Simulation summary

Formula & Symmetry & Functional & Average atomic basin volume of cesium from Bader analysis [Å3] & Average atomic basin volume of rubidium from Bader analysis [Å3] & Average atomic basin volume of cobalt from Bader analysis [Å3] & Average atomic basin volume of bromine from Bader analysis [Å3] \\
\hline
CsRbCo₂Br₈ & P1̄, #2 & r²SCAN+U+rVV10 & 38.9 & 30.4 & 12.6 & 40.9 \\